Calculated properties

- InAlNSb in R3m, Se substituting for N, 14.3% Se: PBE electronic density of states near the Fermi level (within about 0.4 eV) 0.224 states/eV per atom
- Zr2V2S3Se5, sheet: LDA (remark: doubtful) work function 5.63 eV
- CuPt-ordered Ga2AsSb in R3m, germanium dopant on an arsenic site (GeAs), 1 in 7: PBE (remark: doubtful) electronic density of states near the Fermi level (within about 0.4 eV) 0.137 states/eV per atom
- (110)-oriented L10 NiPt surface in P4/mmm, 7.6 Å film: PBEsol mean NN distance 2.555 angstrom, film thickness measured between the outermost atomic centers 5.630 angstrom, shortest interatomic distance 2.540 angstrom
- Ga2TeSe, antimony dopant on a tellurium site (SbTe) in a sheet, under +0.5% of biaxial strain in its plane, 11.1% Sb: PBEsol (remark: doubtful) work function 5.56 eV
- 2H-MoSe2, neutral selenium vacancy (VSe), 24-atom cell, Mo-rich: rev-vdW-DF2 (remark: doubtful: it includes the strain energy of another functional's geometry) defect formation enthalpy ΔH_f 1.88 eV
- MgCdSe2 in P3m1: PBE lattice parameter a 4.321 angstrom, unit cell dimension c 7.012 angstrom
- (100)-oriented GaAl2P3 surface in I-4m2, 7.8 Å film: HSE06@PBE conduction band minimum below the vacuum level 3.98 eV
- CaGa4O7 in C2/c, neutral gallium vacancy (VGa) (site 1 of 2), 24-atom cell: LAK cell spin magnetic moment 3 μB, maximum spin magnetic moment on a single atom 0.738 μB
- Ta2C, film, in (10-10) orientation,, about 8 Å thick: LDA work function 3.33 eV
- WSiC2 in P3m1: PW91 electronic density of states near the Fermi level (within about 0.4 eV) 0.346 states/eV per atom
- Mg2ZrO4 in I-42d: r²SCAN average electron effective mass 0.46 mₑ
- tetragonal SnO, antimony dopant on a tin site (SbSn), 6.25% Sb: r2SCAN+D3(BJ) electronic density of states near the Fermi level (within about 0.4 eV) 0.060 states/eV per atom
- InGa2Sb3 in I-4m2, neutral gallium vacancy (VGa), 30-atom cell: WC calculated occupied-unoccupied gap 0.000 eV
- Ge4S2SeTe in Pm, neutral selenium vacancy (VSe), 32-atom cell, from the pure elements: LDA (remark: doubtful: it includes the strain energy of another functional's geometry) defect formation enthalpy ΔH_f 2.40 eV
- (11-20)-oriented AlB2-type HfB2 surface in P6/mmm, 6.3 Å film: PBEsol electronic density of states near the Fermi level (within about 0.2 eV) 0.352 states/eV per atom
- (010)-oriented GeSi2N4 surface in P2_1/m, 7.4 Å film: PBEsol+D3 VBM depth below vacuum 5.76 eV
- Al2PAs in P-3m1: PBE electronic density of states near the Fermi level (within about 0.4 eV) 0.195 states/eV per atom
- SiO2, film, in (001) orientation,, about 9 Å thick, with Se for the outermost O: HSE06@PBE VBM depth below vacuum 7.19 eV
- Zr2NbC2N in P-3m1, molybdenum dopant on a niobium site (MoNb), 1 in 4: r2SCAN+SOC substitution energy 1.41 eV
- (11-20)-oriented CdGeN2 surface in R3m, 6.7 Å film: LDA conduction band minimum below the vacuum level 5.27 eV
- NbOI2 in C2, 2D sheet, 1 layer: LDA (remark: doubtful) cleavage energy E_cl 0.23 J m-2
- SrPbTi2O6 in P4mm, bismuth dopant on a titanium site (BiTi) (site 2 of 2), 12.5% Bi: PBE+U cell spin magnetic moment 1 μB, maximum spin magnetic moment on a single atom 0.182 μB
- In3PAs2 in P3m1: PET-MAD-S 1.6 (machine-learned potential) E_form -0.37 eV/atom
- Al8P3As2Sb3 in Pm: r²SCAN average distance between Al and its 4 nearest neighbours 2.510 angstrom
- CdHgTe2 in R3m, neutral mercury vacancy (VHg) (site 2 of 2), 32-atom cell, from the pure elements: PBE+D3 (remark: doubtful: it includes the strain energy of another functional's geometry) defect formation enthalpy ΔH_f 1.27 eV
- Ru2CoNiAl4 in R-3m, neutral aluminum-on-cobalt antisite defect (AlCo), 32-atom cell: PBE electronic density of states near the Fermi level (within about 0.4 eV) 0.334 states/eV per atom
- (11-20)-oriented hcp Re surface, 8.3 Å film: r²SCAN (remark: doubtful: it includes the strain energy of another functional's geometry) surface energy σ 3.23 J m-2
- (001)-oriented FeSi-type CoGe surface, 4.6 Å film: PBEsol mean NN distance 2.321 angstrom, film thickness measured between the outermost atomic centers 3.012 angstrom, shortest interatomic distance 2.290 angstrom
- SiGe in Pmma: PBE lattice parameter a 3.974 angstrom, length of lattice vector b 3.964 angstrom, unit cell dimension c 11.22 angstrom
- Hf2ZrC3 in Immm: PBEsol lattice parameter a 3.276 angstrom, length of lattice vector b 4.633 angstrom, unit cell dimension c 9.830 angstrom, calculated density 10.78 g cm⁻³, mean NN distance 2.311 angstrom, shortest interatomic distance 2.309 angstrom
- AuGaAl in I-4m2, neutral Al-on-Ga antisite, under +4.5% of biaxial strain in the (001) plane, 24-atom cell, from the pure elements: PBEsol defect formation enthalpy ΔH_f -0.28 eV